perovskite-type SrTiO3/BaTiO3 superlattice with (001) interfaces, repeating sequence of 1 then 1 cation planes, unstressed cell / r2SCAN+rVV10 (remark: not checked against measurements) / ΔE vs. 0.5 SrTiO3 (perovskite) + 0.5 BaTiO3 (perovskite) 11.5 meV per formula unit